| Formula | Space group | System | Method | Calculated band gap [eV] | experiment |
|---|---|---|---|---|---|
| tetragonal Au₃Ag₅ intermetallic | I4̄m2 | - | HISS | 0.00 | - |
| rhombohedral Po(0001) surface | - | film thickness 12.6 Å | DFT (LDA) | 0.00 | bulk Po (β, simple rhombohedral, R-3m): band gap 0 eV (metallic, no gap) |
| Pt2Zn4AlSi | P-6m2 | (11-20) surface, 4.2 Å film | DFT-HSE06 | 0.00 | - |
| Ir₄Al intermetallic | - | thin (100)-oriented layer, film thickness ~9 Å, {310}-oriented with respect to the parent cubic axes, Cu in place of the outermost Ir | DFT-HSE06 | 0.00 | - |